First-principles data

[MACE-MPA-0 (machine-learned potential)] Mg2Zn3O5 in Imm2, +2.4% biaxial strain in the (010) plane: total energy per atom referenced to zero strain = 9.390 meV per atom, half-trace of the in-plane stress tensor (compression negative) = 4.978 GPa
[HSE06@PBE] rhombohedral Ag₃PO₃ in R3c, No. 161, on the lattice of Ag3AsO3: theoretical energy band gap = 1.96 eV
[TPSS] Ag4CuInSn2 in Pm, -3% biaxial strain in the (010) plane, other dimensions held: theoretical energy band gap = 0.00 eV
[GGA-PBEsol] trigonal Ba₂SrTi₃O₉ in P3̄m1, No. 164: formation energy per atom = -3.23 eV/atom